First-principles data

mBEEF predicts that CrSb₃Se₄S₄ in C2/m (remark: doubtful: it includes the strain energy of another functional's geometry) has an energy of mixing from CrSb3S8 and CrSb3Se8 in the R-3m structure of 0.601 meV/atom.